Ca3Zn2Ge4 in C2/m, (010) surface, 6.3 Å film / r²SCAN+D3(BJ) / mean density of states in a window of roughly ±0.2 eV centred on E_F: 0.479 states/eV per atom